At the DFT (r2SCAN) level, Na at the B position (NaB) in c-boron monoarsenide shows a distance from the Na atom to its nearest neighbour, B (charge -1) of 2.33 Å, a displacement of the Na atom from the lattice site (charge -1) of 1.66 Å, a distance from the Na atom to its nearest neighbour, B (charge -2) of 2.30 Å and a displacement of the Na atom from the lattice site (charge -2) of 1.73 Å. According to DFT (r2SCAN), interstitial Na (Na_i) in tetraboron carbide in Cm (remark: this charge state isn't settled) has a distance from the Na atom to its nearest neighbour, B (charge -1) of 2.00 Å.